We ran DFT-r2SCAN on Co_i in monoclinic HfO2 [P21/c] (charge -1) and found that its Bader charge on a single Hf atom at 4.8 Å from the defect centre is 2.64 e.

When an extra Sn atom in amorphous Zr2Al2O7 (mean over cells' lowest sites) is calculated with DFT-r2SCAN (remark: not checked against measurements; a learned potential made the glass; charge or spin leaves the guest in some cells; a charge between them is left out, as it didn't stay on the guest), the (0/2+) defect level above the top of the valence band is 3.18 eV.

We ran G0W0@ωB97X-D3(BJ)//ωB97X-D3(BJ) on gaseous MoBr(CO) (name: bromo(carbonyl)molybdenum) (remark: not checked against measurements) and found that its electron binding energy of occupied level 13, numbered downward from the highest with degenerate levels taken together is 22.8 eV and its electron binding energy of occupied level 14, numbered downward from the highest with degenerate levels taken together is 36.0 eV.

When an H atom (of a hydroxyl; nearest O at 0.996 and 1.68 Å; its O has In at 2.24 Å (which has 6 O), In at 2.28 Å (6 O), In at 2.34 Å (6 O)) at interstitial H (charge +1; as a hydroxyl; nearest metals Zn at 2.4 Å, In at 2.5 Å, In at 2.6 Å, In at 2.7 Å and In at 3.0 Å) in amorphous indium gallium zinc oxide with an atomic ratio of In:Ga:Zn = 5:1:6 is calculated with LAK on r2SCAN geometries (remark: such values missed their lab check, which had only other elements; a learned potential made the glass; the structure isn't a minimum in HSE06), the ²H quadrupole coupling C_Q (eQV_zz/h) is 0.198 MHz and the quadrupolar asymmetry parameter η_Q is 0.02.

We ran r2SCAN+rVV10 on an MFM capacitor at V = 0 (film: Pca21 ZrO2 (111), both electrodes: Ru (0001)) (6 cation planes thick, hcp Ru strained to fit the film, abrupt single-domain model, polarization counted from cubic fluorite, with 1/2 O removed for each outermost cation at its top interface, polarized away from the top interface, at the interface that the polarization points toward) (remark: not checked against measurements) and found that its interlayer spacing between the last cation layer of the film and the first electrode layer is 2.78 angstrom, its electrode rumpling (first atomic layer) is 0.15 angstrom, its QTAIM charge per unit area on the closer half of the electrode is -0.83 e/nm², its mean Bader charge on the outermost oxygen atoms of the film is -1.27 e and its largest outward offset of the film's O from its terminal cation layer is 0.78 angstrom.

When adsorbed O2 on Ir(111) bearing 1.9 preadsorbed 1,1,1,5,5,5-hexafluoroacetylacetonate (hfac) groups per nm² (1.61 nm² cell, hfac: hexafluoroacetylacetonate) is calculated with rev-vdW-DF2, the smallest bond length between O of the adsorbate and Ir of the surface is 1.98 angstrom and the O–O bond length in the adsorbate is 1.46 angstrom.

When the gas-phase ligand exchange Mo((CH3)3CN)2Cl2 + Si2H6 → MoH((CH3)3CN)2Cl + SiH3SiH2Cl is calculated with transition-state theory with Eckart tunneling on r2SCAN-D4//ωB97X-D3(BJ) (remark: not checked against measurements), the log₁₀ of the second-order rate constant (cm³ molecule⁻¹ s⁻¹) in the infinite-pressure limit at 100 °C is -27.2, the log₁₀ of the second-order rate constant (cm³ molecule⁻¹ s⁻¹) in the infinite-pressure limit at 200 °C is -24.7, the log₁₀ of the second-order rate constant (cm³ molecule⁻¹ s⁻¹) in the infinite-pressure limit at 300 °C is -23.0 and the log₁₀ of the second-order rate constant (cm³ molecule⁻¹ s⁻¹) in the infinite-pressure limit at 400 °C is -21.8.

When the reaction O-Sn(NMe2)3* + H2O → O-Sn(NMe2)2(OH)* + HNMe2 (co-reactant's ligand exchange; following O-H* + Sn(NMe2)4 → O-Sn(NMe2)3* + HNMe2; the grafted Sn is bonded to one O and one OH of the surface) on hydroxylated (0001) surface of wurtzite-type ZnO, bearing 5.6 bridging OH groups per square nanometre (1.08 nm² cell) is calculated with transition-state theory on rev-vdW-DF2//r2SCAN+rVV10 (remark: r2SCAN+rVV10 missed its lab check on barriers; a higher saddle may lie on the way; the barrier may be largely the molecule's release from another site; the polar slab has an unscreened field), the log10 r (r in s⁻¹ per free site), from the gas phase at 1 Torr and 200 °C is 1.6, the log10 r (r in s⁻¹ per free site), from the gas phase at 1 Torr and 300 °C is 1.7, the log10 r (r in s⁻¹ per free site), from the gas phase at 1 Torr and 400 °C is 1.8, the log10 of the rate coefficient in s⁻¹ for crossing the barrier out of the adsorbed state at 100 °C is -1.6, the log10 of the rate coefficient in s⁻¹ for crossing the barrier out of the adsorbed state at 200 °C is 1.6 and the log10 of the rate coefficient in s⁻¹ for crossing the barrier out of the adsorbed state at 300 °C is 3.8.

We ran rev-vdW-DF2 on crystalline OsF6 (molecular crystal, space group Pnma, 4 formula units per primitive cell) (remark: the crystal's electronic state is unsure) and found that its ρ is 5.052 g/cm^3, its shortest of the three unit-cell edge lengths is 4.976 angstrom, its median of the three unit-cell edge lengths is 8.580 angstrom and its longest lattice parameter is 9.369 angstrom.

When an N dangling bond (backed by two Si and one Ga) with O in place of the N near the interface of Si3N4 on the polar faces of GaN (1.3 Å into the amorphous Si3N4 from interface 1, the Ga face, (0001), of GaN against Si3N4) is calculated with DFT-r2SCAN (remark: one site in one model; not checked against measurements), the reaction energy for passivation exchanging atoms with gas-phase O2 and N2, Fermi level at mid-gap of GaN, exothermic negative is -3.22 eV.

We ran DFT-HSE06 on extra F atom at an interstitial site near the amorphous Al2O3/amorphous InGaZnO4 interface (0.2 Å into the amorphous Al2O3 from interface 1, bonded to 2 Al at charge +1, bonded to 3 Al at charge -1) (remark: one site in one model; shallow levels aren't counted; includes a wider rearrangement of the stack; the defect moves or rebonds away from this site) and found that its stable defect charge at E_F − E_V = 0, with E_V that of a-InGaZnO4 is 1 e and its defect charge state with the Fermi level at the conduction band edge of amorphous InGaZnO4 is -1 e.

We ran RPBE on an isolated W adatom on 2 ML of pseudomorphic W on Ta(110) (remark: not checked against measurements; the added element's arrangement is assumed) and found that its adatom migration barrier for hopping in the most favourable direction is 0.981 eV.

When the reaction H2* → 2 H* on Al/Rh-terminated RhAl(110) precovered with 6.9 Cl per nm² (1.01 nm² cell) is calculated with rev-vdW-DF2 (remark: not checked against measurements), the reaction energy relative to isolated adsorbed species, without coadsorbate interactions is -0.29 eV.

When the gas-phase ligand exchange Ga(CH3)F2 + Al(CH3)3 → Ga(CH3)2F + Al(CH3)2F is calculated with ωB97X-D3(BJ), the Ga–F interatomic distance for the bond that reacts in the first reactant is 1.75 angstrom, the Mayer bond order (MBO) of the reactive Ga–F bond in the first reactant is 0.99, the Hirshfeld charge of Ga in the first reactant is 0.69 e, the bond distance d(Al–C) (reactant 2, reacting bond) is 1.96 angstrom, the Mayer bond order in reactant 2 of the Al–C bond involved in the reaction is 1.05 and the aluminum partial charge in reactant 2 (Hirshfeld scheme) is 0.59 e.

We ran r2SCAN molecular dynamics on a primary knock-on antimony atom in GaSb [F-43m] (bonded to 4 Ga, 144-atom cell at 0 K, kicked along [-0.08 -1 -0.75], 33° from pointing at a bonded neighbour, on a line that passes 0.7 Å from the Sb atom 4.3 Å ahead) (remark: not checked against measurements) and found that its stored energy of the relaxed damage for a recoil energy of 17.2 eV is 3.78 eV.

When an O atom (bonded to 4 In at 2.12 to 2.24 Å) in amorphous indium gallium zinc oxide with an atomic ratio of In:Ga:Zn = 2:1:1 (defect-free, quenched sample 8) is calculated with LAK on r2SCAN geometries (remark: such values missed their lab check; a learned potential made the glass), the C_Q(¹⁷O) is -2.29 MHz.

We ran transition-state theory on r2SCAN+rVV10 on a single Ag atom adsorbed at the B step edge (triangular microfacet) of Mg(0001) (remark: this method missed its lab check on barriers; the adatom is metastable, as it's lower once it enters or rearranges the surface; the prefactor is assumed, and may be tenfold off; only a scale, as the barrier is under 3 kT) and found that its interlayer mass-transport rate per path, exchange mechanism, downward, at 25 °C is 8.3e+11 s⁻¹, its interlayer mass-transport rate per path, exchange mechanism, downward, at 100 °C is 9.1e+11 s⁻¹, its interlayer mass-transport rate per path, exchange mechanism, downward, at 250 °C is 1e+12 s⁻¹ and its interlayer mass-transport rate per path, exchange mechanism, downward, at 400 °C is 1.1e+12 s⁻¹.

When the oxidation of the Si–H bond in the silicon cluster model Si(SiH3)2(OH)–H by aqueous H2SO5 (3 further explicit waters, etchant at 1 mol/L, its parts already together, multistep oxidation) is calculated with LC-ωPBE-D3(BJ)/SMD//B3LYP-D4 (remark: this method missed its lab check), the Gibbs free energy barrier at 25 °C (largest rise from the reactants or any preceding minimum) is 132.4 kJ mol⁻¹ and the base-10 logarithm of the per-bond Eyring rate in s⁻¹ at 25 °C and a pre-associated etchant concentration of 1 mol L⁻¹ is -10.4.

We ran DFT-r2SCAN on a freestanding [111]-oriented nanowire, 0.61 nm in diameter, of HfN [Fm-3m] (20 atoms per repeat, as Hf10N10) (remark: partly reconstructed from the ideal cut; magnetic here, unlike the bulk, perhaps spuriously; another spin state competes) and found that its largest atomic moment, m_max is 0.18 μ_B, its min. on-site moment μ_min (negative if antiparallel to μ_max) is -0.02 μ_B and its signed sum of atomic magnetic moments in the 20-atom cell is 0.79 μ_B.

When the reaction WF6 → WF5* + F* (dissociative adsorption) on bare GaAs(110) surface (1.35 nm² cell) is calculated with r2SCAN+rVV10, the zero-point energy correction to the activation energy from the adsorbed state is -0.01 eV, the ZPE(TS) − ZPE(separated reactants) is 0.01 eV, the zero-point vibrational contribution to ΔE_ads in the pre-reaction state is 0.02 eV and the ZPE(product) − ZPE(separated reactants) is -0.02 eV.

We ran PBEsol on r2SCAN geometries on In diffusion by exchange with a vacancy in Nb2N [P-31m] (on Nb's site, paired with a vacancy of Nb) (remark: not checked against measurements) and found that its impurity–vacancy binding energy (positive if attractive) is 0.36 eV.

When Si_Ga–Cd_Ga in GaN (charge +1, spin 1/2, about C1 symmetry, nucleus: Ga with 4 N at 1.93 to 1.95 Å, 1.95 Å from the atom with the most spin, the lower in isotropic coupling's size of 2 such) is calculated with DFT-HSE06 (remark: the isotropic part lacks core polarization), the smallest-magnitude principal value of the ⁶⁹Ga hyperfine tensor is -82.5 MHz, the intermediate-magnitude principal value of the ⁶⁹Ga hyperfine tensor is -85.5 MHz and the ⁶⁹Ga A-tensor eigenvalue of largest magnitude is -87.0 MHz.

We ran DFT-PBEsol on interstitial Si in θ-Al2O3 [C2/m] (in the lowest form on its migration path) (remark: not checked against measurements) and found that its lowest principal value of the force dipole tensor at defect charge q = 0 (positive when it dilates the crystal) is 7.0 eV, its middle principal value of the elastic dipole tensor P_ij at q = 0 (positive = expands the crystal) is 22.4 eV and its highest principal component of the elastic dipole tensor, P_max (charge state 0, positive for expansion of the host) is 42.9 eV.

We ran RPBE on rescaled rev-vdW-DF2 geometries on a substitutional Nb atom in the top layer of Ru(10-11) (remark: the same calculation in rev-vdW-DF2 missed its lab check on pure metals) and found that its substitution energy E_sub (Nb on the Ru site, elemental solid reference states) is -0.83 eV and its energy of the impurity at this site relative to the same kind of site 4.4 Å deep (negative means more stable here) is -0.24 eV.

We ran rev-vdW-DF2 on SiH2I adsorbed on Br-precovered (7.4 nm⁻²) Si-terminated Mo3Si(110) (1.35 nm² cell) (remark: this method missed its lab check on clean surfaces; the layer rearranges into a higher form than its reference, and a lower one may exist; an adsorbed state may be short-lived) and found that its adsorption energy penalty vs. the clean surface (positive = weaker binding) is 1.59 eV.

When the aqueous half-reaction [WF5(OH)] + e⁻ ⇌ [WF5(OH)]⁻ is calculated with r2SCAN-D4/SMD//B3LYP-D4 with no outer waters and a literature proton hydration energy (remark: the same calculation in ωB97M-V/SMD missed its lab check; the method's mean absolute error on like measurements is 0.26 V), the standard-state reduction potential referenced to SHE is 0.07 V.

We ran DFT-HSE06 on interstitial Fe in diamond-cubic Ge [Fd-3m] (at the measured lattice, charge +1, spin 3/2, about C3v symmetry, nucleus: Fe with 10 Ge at 2.52 to 2.92 Å, part of the defect and with the most spin) and found that its local spin population from Voronoi analysis is 2.870 electrons, its atomic s spin population ρ_s (PAW sphere) is 0.019 electrons, its PAW-sphere p spin population of the atom is 0.016 electrons and its d contribution to the site's PAW-sphere spin magnetisation is 2.769 electrons.

When a Ga atom (bonded to 4 O; 2.51 Å from the defect) at interstitial H (charge -1; as H on metal; nearest metals Ga at 1.8 Å, In at 1.9 Å, Ga at 2.5 Å, Ga at 2.9 Å and Ga at 3.1 Å) in amorphous In-Ga-O with In:Ga = 2:1 is calculated with DFT-r2SCAN (remark: such values missed their lab check; a learned potential made the glass; usually not the lowest form at this charge), the ⁷¹Ga quadrupole coupling constant (C_Q) is -10.6 MHz and the quadrupolar asymmetry parameter η_Q is 0.23.

We ran binary-encounter-Bethe (BEB) theory on G0W0 levels//ωB97X-D3(BJ) on gaseous H3PO3 (name: phosphonic acid) (remark: not checked against measurements) and found that its σ_ion (total, electron impact, 100 eV) is 8.42 Å², its σ_ion (total, electron impact, 200 eV) is 7.16 Å², its σ_ion (total, electron impact, 500 eV) is 4.44 Å² and its σ_ion (total, electron impact, 1000 eV) is 2.75 Å².

We ran DFT-PBEsol on a perovskite-type SrTiO3/SrZrO3 superlattice with (001) interfaces (3 and 1 cation planes in turn, stress-free, space group Pc, pseudocubic axes a ≤ b, single domain at 0 K and fixed strain) (remark: the same calculation in r2SCAN+rVV10 missed its lab check; the cell is polar, so this may be a frozen ferroelectric's response; omits the quantum motion that keeps real SrTiO3 non-polar) and found that its lowest principal value of the static dielectric constant κ is 55.2, its intermediate principal static dielectric constant is 102 and its max. principal static k-value is 118.

We ran LAK on r2SCAN geometries on an O atom (bonded to 1 In, 1 Ga and 2 Zn at 1.87 to 2.16 Å) in amorphous indium gallium zinc oxide with an atomic ratio of In:Ga:Zn = 1:1:4 (defect-free, quenched sample 5) (remark: such values missed their lab check; a learned potential made the glass) and found that its C_Q(¹⁷O) is -2.32 MHz.

We ran DFT-r2SCAN on H_i–Al_Ge in α-quartz GeO2 (charge 0, C1 symmetry, local vibrational mode: the 4th highest of 6, in a phonon gap) and found that its modal KE fraction (O neighbour, 0.98 Å from defect H) is 0.51, its proportion of the vibrational mode's kinetic energy localised on the aluminum of the defect is 0.13, its modal KE fraction (O neighbour, 1.72 Å from defect Al) is 0.07, its modal KE fraction (O neighbour, 1.73 Å from defect Al) is 0.07, its normalised kinetic energy distribution (KED) weight of the Ge atom contributing more to the mode out of 2 nearby is 0.07 and its proportion of the vibrational mode's kinetic energy localised on the hydrogen of the defect is 0.04.